Relaxed structures from a DFT study of the ligand transfer F* + Hacac → acac* + HF, which hands acac to a top La atom (originally bonded to 9 F) on LaF3(0001)

They can include metastable forms and reference structures, such as a clean host or a free molecule. Learned potentials proposed many of the starting structures, and made any amorphous part.

A slab (C5F81H8La27O2), relaxed in r2SCAN+rVV10 with the first 24 atoms held:
123
Lattice="12.3864 0 0 6.1932 10.727 0 0 0 27.5" pbc="T T F"
F 9.851 0.834 6.003
F 6.738 0.966 6.004
F 1.99 1.778 6.003
F 3.66 4.408 6.004
F 12.938 4.535 6
F 8.18 5.353 6.004
F 9.845 7.982 6
F 6.738 8.114 6.003
F 14.376 8.937 6
F 10.323 3.577 6.57
F 16.513 7.152 6.57
F 10.322 10.725 6.57
F 0 0 7.025
F 6.193 3.575 7.03
F 12.386 7.151 7.018
La 8.314 2.275 7.205
La 4.007 2.389 7.205
La 12.455 2.486 7.204
La 14.505 5.848 7.205
La 10.198 5.968 7.205
La 6.259 6.062 7.205
La 8.312 9.424 7.204
La 16.392 9.543 7.204
La 12.455 9.638 7.205
F 8.26 0 8.009
F 2.064 3.574 8.007
F 8.256 7.152 8.006
F 2.272 0.896 8.421
F 5.833 1.16 8.411
F 10.475 1.52 8.413
F 8.463 4.476 8.416
F 12.027 4.734 8.411
F 4.282 5.095 8.421
F 14.66 8.051 8.409
F 5.833 8.31 8.414
F 10.471 8.668 8.412
F 8.125 2.129 9.605
F 12.673 2.384 9.611
F 3.973 2.629 9.612
F 14.307 5.707 9.599
F 6.485 5.98 9.612
F 10.171 6.209 9.6
F 8.113 9.281 9.612
F 12.673 9.538 9.6
F 16.38 9.783 9.607
F 4.128 0.002 10.376
F 10.319 3.581 10.385
F 4.128 7.146 10.39
La 6.185 1.153 10.838
La 10.286 1.221 10.834
F 6.196 3.58 10.829
La 12.383 4.725 10.83
La 8.293 4.798 10.839
La 6.187 8.293 10.841
La 10.281 8.371 10.833
La 14.492 8.367 10.825
F 0.007 0.001 10.897
La 2.117 1.221 10.857
La 4.093 4.784 10.855
F 12.385 7.155 10.853
F 14.44 3.579 11.298
F 8.258 7.163 11.296
F 14.458 10.724 11.275
F 10.437 5.72 12.046
F 14.602 6.19 12.044
F 4.262 2.131 12.082
F 12.1 2.427 12.068
F 8.413 2.632 12.064
F 5.912 5.969 12.082
F 16.629 9.273 12.064
F 12.09 9.559 12.052
F 8.457 9.777 12.075
F 6.601 1.123 13.224
F 10.152 0.902 13.265
F 1.888 1.483 13.298
F 3.885 4.466 13.265
F 12.666 4.802 13.276
F 8.115 5.128 13.263
F 10.176 8.076 13.293
F 6.553 8.341 13.274
F 14.273 8.598 13.259
F 4.137 0.049 13.714
F 10.295 3.562 13.654
F 4.153 7.157 13.657
La 10.278 5.834 14.438
La 14.556 6.005 14.435
La 12.313 9.632 14.446
La 8.355 2.359 14.461
La 12.282 2.481 14.468
La 6.154 6.079 14.509
La 16.482 9.414 14.464
La 8.392 9.571 14.473
La 4.048 2.322 14.563
F 6.196 3.587 14.578
F 12.382 0.005 14.706
F 12.368 7.155 14.746
F 14.38 3.605 15.074
F 8.295 7.17 15.119
F 14.48 10.691 15.074
F 5.794 0.963 15.632
F 4.134 5.414 15.632
F 2.528 0.818 15.738
F 10.362 1.782 15.694
F 8.723 4.394 15.662
F 11.763 4.5 15.705
F 14.949 7.995 15.68
F 5.664 8.123 15.697
F 10.396 9.024 15.726
O 4.494 3.034 17.022
H 5.285 4.47 16.964
O 6.116 4.984 17.219
H 4.007 0.638 17.654
H 8.729 5.002 17.798
C 5.182 2.404 17.872
C 6.796 4.235 18.072
C 4.721 1.068 18.353
C 6.367 2.977 18.418
H 5.564 0.393 18.5
C 8.014 4.877 18.615
H 7.766 5.869 18.998
H 6.939 2.417 19.143
H 4.232 1.203 19.324
H 8.465 4.275 19.4
